Simulation summary

* outward diffusive transport of O at the mixed Ni–Si termination of NiSi(010), axes b < a < c, 1.7 O atoms/nm², from its most stable site 2.15 to 4.3 Å deep to that up to 2.15 Å deep: rev-vdW-DF2 (remark: not checked against measurements; metastable, as a structure with a displaced host atom lies lower; rough, as the saddle is mainly a motion of other atoms; the saddle leads to a state with a displaced host atom) ZPE correction to Ea -0.02 eV, frequency prefactor evaluated at 300 °C 5.9e+12 s⁻¹